Simulation summary

monoclinic CuInHfSe3 in P21/m; r2SCAN shifted to the HSE06 gap; refractive index n (λ → ∞) 3.11; electronic dielectric constant 9.66; index of refraction n for 589 nm light 3.68; long-wavelength birefringence 0.145; optical birefringence at 589 nm 0.362; direct-transition absorption onset at α = 1 × 10⁴ cm⁻¹ 1.45 eV
Cs2CeGdS4 in P-3m1; r2SCAN+rVV10; mean atomic volume 30 Å^3/atom
monoclinic PaVCl6 in C2/m; HSE06; maximum magnitude of the atomic-sphere moment μ(V) 2.47 μ_B; maximum magnitude of the atomic-sphere moment μ(Pa) 0.94 μ_B
triclinic FeV3Sb2(PO4)6 in P1; r2SCAN+U; first-neighbor distance r(P–O) 1.50 angstrom; first-neighbor distance r(Fe–O) 1.88 angstrom; first-neighbor distance r(V–O) 1.89 angstrom; first-neighbor distance r(Sb–O) 2.07 angstrom
monoclinic CuGa2Se3Br in Cm; r2SCAN+rVV10; average Bader charge of Cu 0.44 e; average Bader charge of Ga 1.10 e; average Bader charge of Se -0.71 e; average Bader charge of Br -0.50 e
BiSI in P21/m; r2SCAN+rVV10 shifted to the HSE06 gap; calculated E_onset − Eg 0.38 eV; direct-transition absorption onset at α = 10 × 10⁴ cm⁻¹ 2.89 eV; linear absorption coefficient (direct transitions, 589 nm) 0.00 per μm; ideal solar conversion efficiency of a 0.5 micron thick PV cell without phonon-assisted absorption 10.4 %
monoclinic TlTaPS5 in C2/m; r2SCAN+rVV10; Vzz at the Tl nucleus -9.77 ×10²¹ V/m²; Tl-site field-gradient asymmetry parameter 0.07; Vzz at the Ta nucleus 26.2 ×10²¹ V/m²; Ta-site field-gradient asymmetry parameter 0.28; Ta quadrupolar coupling constant CQ (absolute value) 2007 MHz; highest nuclear quadrupole resonance frequency of tantalum 426 MHz
LiIn2GaF6 in Fm-3m; r2SCAN; average Bader charge of Li 0.94 e; average Bader charge of In 0.95 e; average Bader charge of Ga 2.17 e; average Bader charge of F -0.84 e
monoclinic SrP4 in P21/c; r2SCAN+rVV10; calculated smallest direct band-gap energy Eg,dir 0.79 eV
rhombohedral AcHI in R-3m; r2SCAN+rVV10; average QTAIM atomic volume of Ac 30.1 Å^3; average QTAIM atomic volume of H 11.1 Å^3; average QTAIM atomic volume of I 48.3 Å^3
Rb3Ho3ThTe8 in R-3m; HSE06 (remark: 4f levels left out); calculated bandgap 1.9 eV
Ca2Zn4GaAl3 in P-4m2; r2SCAN; interband part of Im ε(ω) at a photon energy of 3 eV 20; interband part of Im ε(ω) at a photon energy of 5 eV 4.9
tetragonal MgPd12Al3 in P4/mmm; r2SCAN; first-neighbor distance r(Pd–Al) 2.71 angstrom; nearest-neighbour spacing d(Pd–Pd) 2.72 angstrom; first-neighbor distance r(Mg–Pd) 2.76 angstrom
orthorhombic CsHgTe2 in Cccm; r2SCAN+rVV10; interband part of Im ε(ω) at a photon energy of 3 eV 6.0; interband part of Im ε(ω) at a photon energy of 5 eV 5.1
CaRuO3 in Cmcm; r2SCAN; largest sphere-integrated spin magnetisation 1.05 μ_B; energy of the lowest competing magnetic order relative to the lowest altermagnetic order -19 meV per magnetic atom
orthorhombic FrAu in Cmcm; r2SCAN; mean atomic volume 42 Å^3/atom